Calculated properties

a free-standing (101) film of 8 cation layers cut from polar orthorhombic (Pca21) ZrO2, polar axis c, with 5 H2O taken up on each face per 37 Å² cell | r2SCAN+rVV10 (remark: not checked against measurements; it may have no barrier to the lower form; only metastable) | effective coordination number in cation layer 7, counted from the positively polarized surface 6.7 | effective coordination number in cation layer 8, counted from the positively polarized surface 6.6